Computed values

Q: What does r2SCAN give for interstitially incorporated In in amorphous CaMgSi₂O₆ (total cell charge +3, mean over cells of the lowest-energy site) (remark: this method missed its lab check; a learned potential made the glass)?
A: The distance from In to its nearest neighbor is 2.10 Å.